Computed values

Al8Mo3 (space group C2/m), 0.2 at.% excess Mo, cell with β = 101° by PBEsol + dilute-defect thermodynamics (remark: the same calculation in r2SCAN missed its lab check on diffusion in compounds; a lower path may exist) → E_a,eff for V_Mo-mediated diffusion along [001] at 300 °C (formation + migration) 7.11 eV, Q_eff ∥ c (300 °C, Al antisite-vacancy pair, formation + migration) 11.49 eV, Q_eff ∥ c (300 °C, Mo antisite-vacancy pair, formation + migration) 2.84 eV, effective activation energy for divacancy-mediated diffusion along the c axis at 300 °C (formation + migration) 7.52 eV, effective diffusion activation energy, interstitial Mo, c direction, 300 °C, including formation and migration contributions 4.92 eV